DFT results

AsCeS (P4/nmm, no. 129) by MACE-MPA-0 (machine-learned potential) => volume per atom 21.8 Å^3/atom
HgMgO3Zn (P3m1, no. 156) by HSE03 => calculated lowest direct band-gap energy E_dir 0.797 eV